Calculated properties

At the PET-MAD (a learned potential) level, a Σ17(530) grain boundary in Cu with C at both interstitial site 2 and the loose substitutional site shows a mean segregation energy ΔE_seg per point defect of -0.751 eV, a GB energy of 0.26 J/m² and a GB excess volume of 0.709 Å.

According to PET-OMATPES (a learned potential), a Σ5(210) grain boundary in cobalt with hydrogen occupying interstices 2 and 3 and phosphorus replacing the host atom at the tight site has a mean segregation energy ΔE_seg per point defect of -0.732 eV, a GB energy of -1.05 J/m² and a GB excess volume of 0.885 Å.

According to PET-MAD (a learned potential), a Σ27(552) grain boundary in Mo with O in hole 2 and its roomy atom taken out and its tight atom taken out has a mean segregation energy ΔE_seg per point defect of -1.39 eV and a GB excess volume of 0.776 Å.

At the LDA (Quantum ESPRESSO, on a learned potential's structure) level, the Mo Σ13(320) GB (structure 2) with two C interstitials (sites 1 and 2) shows a mean segregation energy ΔE_seg per point defect of -2.37 eV and a GB energy of -0.0359 J/m².

At the r2SCAN (VASP, on a learned potential's structure, mesh ang: 24) level, the Cu Σ5(210) GB with two O interstitials (sites 1 and 2) in a 2× supercell shows a mean segregation energy ΔE_seg per point defect of -1.14 eV and a GB energy of -0.253 J/m².

According to PET-MAD (a learned potential), the Rh Σ5(210) GB with two P interstitials (sites 1 and 2) has a mean segregation energy ΔE_seg per point defect of -1.77 eV, a GB energy of -2.14 J/m² and a GB excess volume of 1.88 Å.

At the PET-MAD (a learned potential) level, a (10-11) grain boundary in Ru with O in hole 2 and O in hole 3 and O for its roomy atom and O for its tight atom, in a 4-fold cell shows a mean segregation energy ΔE_seg per point defect of -0.973 eV, a GB energy of -0.784 J/m² and a GB excess volume of 0.714 Å.

According to r²SCAN, a Σ5(210) grain boundary in Cu with S for its roomy atom has a mean segregation energy ΔE_seg per point defect of -1.26 eV, a GB energy of -0.406 J/m², a GB excess volume of 1.35 Å and a specific resistance of 0.849 fΩ m².

At the PET-OMATPES (a learned potential, grain ang: 16, relaxed ang: 12) level, the second variant of the Σ7(123) boundary in cobalt with phosphorus occupying interstice 1 and boron occupying interstices 2 and 3 shows a mean segregation energy ΔE_seg per point defect of -1.64 eV, a GB energy of -1.88 J/m² and a GB excess volume of 0.810 Å.

At the LDA (VASP, on a learned potential's structure) level, Cu Σ11(113) GB + O_i (site 1) + C_Cu (loose site) shows a mean segregation energy ΔE_seg per point defect of -0.925 eV and a GB energy of -2.51 J/m².

At the PET-MAD (a learned potential) level, a Σ3 twist (110) grain boundary in Cu with its tight atom taken out shows a mean segregation energy ΔE_seg per point defect of -1.14 eV, a GB energy of 0.796 J/m² and a GB excess volume of 0.157 Å.

According to PET-MAD (a learned potential), the Cl-doped Ru (10-15) GB (interstitial site 1) has a mean segregation energy ΔE_seg per point defect of -1.43 eV, a GB energy of 0.976 J/m² and a GB excess volume of 0.596 Å.

At the PET-MAD (a learned potential) level, a Σ3(111) grain boundary in Mo with its roomy atom taken out, in a 3-fold cell shows a mean segregation energy ΔE_seg per point defect of 0.345 eV and a GB excess volume of 0.392 Å.

According to r²SCAN, a Σ7(123) grain boundary in Mo with S in hole 1 and Cl for its roomy atom has a mean segregation energy ΔE_seg per point defect of -2.66 eV, a GB energy of -2.56 J/m², a GB excess volume of 1.82 Å and a specific resistance of 1.656 fΩ m².

According to r²SCAN, a (11-22) grain boundary in Ru with C at interstitial sites 2 and 3 has a mean segregation energy ΔE_seg per point defect of -0.969 eV, a GB energy of -0.525 J/m², a GB excess volume of 0.420 Å and a specific resistance of 0.6116 fΩ m².

At the r2SCAN (our DFT code, relaxing) level, a Σ11(113) grain boundary in Co with N in hole 1 shows a mean segregation energy ΔE_seg per point defect of -0.23 eV, a GB energy of 0.195 J/m², a GB excess volume of 0.404 Å and a specific resistance of 0.9147 fΩ m².

At the PET-MAD (a learned potential) level, a Σ9(221) grain boundary in Cu with C in hole 1 and C in hole 3 and O for its roomy atom and S for its tight atom, in a 3-fold cell shows a mean segregation energy ΔE_seg per point defect of -0.583 eV, a GB energy of 0.226 J/m² and a GB excess volume of 0.867 Å.

According to PET-MAD (a learned potential), a Σ5(310) tungsten grain boundary with carbon segregated to interstitial site 1 in a 2-fold supercell has a mean segregation energy ΔE_seg per point defect of -2.97 eV and a GB excess volume of 0.388 Å.

At the PET-MAD (a learned potential, grain ang: 16, relaxed ang: 12) level, a (10-12) boundary between ruthenium grains with S inserted in cavity 1 and C in cavity 3 shows a mean segregation energy ΔE_seg per point defect of -0.651 eV and a GB excess volume of 1.00 Å.

According to PET-MAD (a learned potential), a Σ3(111) Ir bicrystal with C inserted at grain-boundary interstitial site 1 (3× supercell) has a mean segregation energy ΔE_seg per point defect of 0.144 eV, a GB energy of 0.197 J/m² and a GB excess volume of 0.313 Å.

According to PET-MAD (a learned potential), a (10-15) grain boundary in Ru with O in hole 2 and C for its roomy atom and S for its tight atom has a mean segregation energy ΔE_seg per point defect of -0.803 eV, a GB energy of 0.512 J/m² and a GB excess volume of 0.967 Å.

At the PET-MAD (a learned potential) level, a (10-13) ruthenium grain boundary doped with S interstitially in void 1 and substitutionally on the tightly packed Ru site shows a mean segregation energy ΔE_seg per point defect of -0.497 eV, a GB energy of -0.0918 J/m² and a GB excess volume of 1.20 Å.

At the PET-MAD (a learned potential) level, the W Σ19(116) GB with B segregated interstitially to both site 1 and site 2 shows a mean segregation energy ΔE_seg per point defect of -3.11 eV, a GB energy of -0.788 J/m² and a GB excess volume of 0.466 Å.

At the PET-MAD (a learned potential) level, form II of the iridium Σ = 19 (331) grain boundary with silicon occupying interstice 1 shows a mean segregation energy ΔE_seg per point defect of -1.01 eV, a GB energy of 0.49 J/m² and a GB excess volume of 0.920 Å.